DFT results

hafnium cobalt oxide (Hf3CoO) (space group #63) | r2SCAN | volume per atom 15 Å^3/atom
In5Ga3As8 (space group Pm) | r2SCAN (remark: doubtful: the gap is so narrow that the bands may be crossed or inverted) | calculated bandgap 0.1 eV
scandium indium aluminum nitride (ScInAl2N4) (space group #65) | mBJ | calculated smallest direct gap 3.451 eV
K2PtC6N6 (space group #162) | PBEsol | calculated bandgap 5.8 eV
Cu2ZnSiSSe3 (space group #8) | LDA | reciprocal of the direction-averaged inverse hole effective mass 0.244 m0
CdAsI (space group #11), ε_biax = -1.5% in the (001) plane | rVV10 | lattice parameter a 4.458 angstrom | unit cell dimension b 4.096 angstrom | c 11.49 angstrom | theoretical density 5.070 g cm⁻³ | mean nearest-neighbour distance 2.688 angstrom | shortest center-to-vertex distance in the Cd coordination polyhedron 2.686 angstrom
V3Al2 (space group P4/mbm), at 10 GPa | r2SCAN | volume per atom 13 Å^3/atom
barium mercury germanide (BaHgGe) (space group #194) | PBEsol (remark: doubtful) | density of electronic states g(E) within roughly 0.2 eV on either side of the Fermi level 0.195 states/eV per atom